Calculated properties

[r2SCAN+rVV10] one CH4 molecule on free-standing monolayer h-BN with a ten-atom hole (two fused rings) whose 8 rim atoms each carry one H, the relaxed defect's two sides differ, and one is called the upper, in its physisorption well on the upper side: height of its centre of mass above the sheet's mid-plane = 2.02 Å, in-plane distance from the molecule's centre of mass to the defect centre = 0.15 Å, q_Bader(molecule) = 0.00 e, distance between the closest pair of molecule C and sheet H atoms = 2.86 Å, shortest distance from the molecule's H to the sheet's H = 2.41 Å, longest C-H bond length in the molecule = 1.092 Å